Simulation summary

Formula, Symmetry, Case, Functional, Remark, Result
Fe4O5, Cmcm, "(001) surface, ending in O over Fe and O, from the bulk band edges", DFT-HSE06, -, electron affinity 4.24 eV
L12 Ni₃Pd (111), -, "Ni₃Pd-terminated, with Ni₃Pd beneath", DFT-r2SCAN, -, outer atoms move out from slab middle (Ni) -0.05 Å; outer atoms move out from slab middle (Pd) 0.05 Å
half-Heusler ScPdSb, F-43m, "(110) surface, ending in ScPdSb over ScPdSb, from the bulk band edges", DFT-HSE06, -, ionization potential 3.94 eV
MgP₄ (magnesium phosphide), P2₁/c, "(001) surface plane, terminated by half a plane of P, with 2 P beneath", DFT-r2SCAN, -, work function 5.43 eV
BaPdTeO₆, P312, V_{O} defect, DD-RSH-CAM, -, transition level above valence band (+2/+1) 1.29 eV; transition level below conduction band (+2/+1) 3.64 eV; transition level above valence band (-1/-2) 4.14 eV; transition level below conduction band (-1/-2) 0.79 eV
KSi₂P₃, C2/c, "V_{K} defect, Wyckoff site 8f, x = 0.08, y = 0.19, z = 0.07, optimal growth conditions for forming this defect", r2SCAN with HSE06 band edges, further charges may be stable, formation energy with Fermi level in mid gap 0.61 eV
BiInSe₃ (bismuth indium selenide), R3m, Fe_{In} defect, r2SCAN+rVV10 with HSE06 band edges, -, zero phonon line (hole capture at charge -1) 0.64 eV; relaxation energy (hole capture at charge -1) 0.16 eV; emission peak if radiative (hole capture at charge -1) 0.48 eV; emission width at 300 K (hole capture at charge -1) 0.21 eV
AuOF, R3̄, electron trapped by its own lattice distortion, DFT-r2SCAN, no self-trapped carrier was found, trapping energy 0.00 eV
Al₂Ge₂O₇ (100), P2₁/c, "O-terminated, with Al beneath", DFT-r2SCAN, -, surface energy 0.68 J/m2
Zr₂CO (010), C2/c, "terminated by O (out of Zr₂CO), with Zr₂C (out of Zr₂CO) and Zr₂CO beneath", DFT-r2SCAN, -, tensile surface stress averaged over directions 1.5 N/m
PbTi₃O₇ (lead titanium oxide), P2₁/m, "(001) surface plane, O-terminated, with O and Ti beneath, from the bulk band edges", DFT-HSE06, -, electron affinity 2.44 eV
Ca₂MgO₃ (calcium magnesium oxide), P3̄m1, Li_{Ca} defect, r2SCAN with HSE06 band edges, further charges may be stable, unpaired electrons (charge 0) 1; unpaired electrons (charge -1) 0.00
Rb₂BaCr₂O₈ (rubidium barium chromium oxide), R3̄m, "neutral V_{O} defect, O-rich growth conditions, 6c site at fractional coordinates (0, 0, 0.33)", DFT-r2SCAN, -, formation energy 3.86 eV
BaAgAs (barium silver arsenide), P6₃/mmc, "O_{As} defect, in the growth limit that most favours this defect", r2SCAN+rVV10 with HSE06 band edges, -, formation energy with Fermi level at valence band top (charge +1) 2.90 eV; formation energy with Fermi level at valence band top (charge 0) 3.17 eV; formation energy with Fermi level at valence band top (charge -1) 3.62 eV
CdGa₄Sb₄S (011̄20), R3m, "Ga₄Sb₄-terminated, with CdS beneath, from the bulk band edges", r2SCAN+rVV10, -, electron affinity 4.29 eV
Cs₃B₆H₁₂Se₄Br, P6₃mc, "B_{Se} defect, equilibrated with the material's decomposition phases, lattice site 6c (0.23, 0.77, 0.6)", r2SCAN with HSE06 band edges, -, formation energy with Fermi level at valence band top (charge +1) 0.43 eV; formation energy with Fermi level at valence band top (charge 0) 2.40 eV; formation energy with Fermi level at valence band top (charge -1) 5.77 eV; formation energy with Fermi level at valence band top (charge -2) 11.43 eV; formation energy with Fermi level at valence band top (charge -3) 17.37 eV